Computed values

rVV10 predicts that Cu6TaTi2 [P6/mmm] (at 4.5 GPa) has an average DOS within approximately ±0.2 eV of the Fermi level of 0.499 states/eV per atom. PBEsol predicts that rock-salt neptunium nitride has an average DOS within approximately ±0.2 eV of the Fermi level of 1.974 states/eV per atom, a mean Fermi speed of 1.687 10⁵ m/s, a spin polarisation in the vicinity of the Fermi level of 70.28 %, an isotropic shear modulus μ (Hill approximation) of 87.85 GPa, a Young's modulus (Voigt–Reuss–Hill average) of 230.1 GPa and an elastic tensor component C11 of 396.1 GPa.